DFT results

crystal & space group & system & theory & remark & result \\
\hline
WMoRhCu & Pmmm & - & MACE-MPA-0 (machine-learned potential) & without LO-TO splitting & maximum zone-center phonon frequency (no LO-TO splitting) 219 1/cm \\
ordered Ga$_{0.4}$Al$_{0.6}$N & I4/mmm, #139 & at p = 2 GPa & r²SCAN & - & relative volume variation -0.740 % \\